First-principles data

* SnIr2O7 (P21/c): r²SCAN+rVV10 heat of formation -1.08 eV per atom
* Mo-Mn-Fe compound MoMnFe (P4_122, #91): r2SCAN heat of formation 0.16 eV per atom
* iron ruthenium palladium phosphide Fe2RuPdP4 (P-1, #2): r²SCAN+rVV10 heat of formation -0.47 eV per atom
* nickel gallium zirconium nitride NiGa2ZrN4 (P-3m1, #164): r2SCAN heat of formation -0.59 eV per atom
* Cr6Co3NiSi2C2 (Pmm2, #25): r2SCAN heat of formation -0.02 eV per atom
* potassium cobalt selenide KCoSe2 (C2/c, #15): r²SCAN+rVV10 heat of formation -0.67 eV per atom
* ruthenium aluminum antimonide Ru3AlSb4 (P4/nmm, #129): r²SCAN+rVV10 heat of formation -0.19 eV per atom
* scandium bismuth arsenide ScBi3As4 (Pc, #7): r²SCAN+rVV10 heat of formation -0.39 eV per atom
* Si3B10C (Cm, #8): r²SCAN+rVV10 heat of formation 0.03 eV per atom
* Al2RhSe5 (P21/m): r²SCAN+rVV10 heat of formation -0.79 eV per atom
* CaSmNiFeO6 (P21): r²SCAN+U heat of formation -2.36 eV per atom
* copper cadmium oxide Cu2Cd2O5 (Fdd2, #43): r2SCAN heat of formation -0.87 eV per atom
* InGe3N3 (P-3, #147): r2SCAN heat of formation 0.05 eV per atom
* niobium iron antimonide Nb15Fe16Sb16 (I-43m, #217): PBEsol heat of formation -0.33 eV per atom
* yttrium iron iridium boride YFe2IrB2 (R-3m, #166): r2SCAN heat of formation -0.45 eV per atom
* Ca2GaSnN3 (P-1): r2SCAN heat of formation -0.69 eV per atom
* lanthanum platinum niobium oxide LaPtNbO6 (P2_1/m, #11): r2SCAN heat of formation -2.44 eV per atom
* Lu-Fe-Ru compound Lu2Fe3Ru (P6_3/mmc, #194): PBEsol heat of formation -0.22 eV per atom
* GeWO5 (P2_1/c, #14): r²SCAN+rVV10 heat of formation -2.06 eV per atom
* Sr3La3CoPd5As6 (P31m): r2SCAN heat of formation -1.20 eV per atom
* BaLaO2 (R-3m): r2SCAN heat of formation -2.94 eV per atom
* MoO (I41/amd): r2SCAN heat of formation -1.49 eV per atom
* yttrium silicide YSi5 (R-3m, #166): r2SCAN heat of formation -0.26 eV per atom
* Ti8C3N2 (C2/m): r2SCAN heat of formation -1.18 eV per atom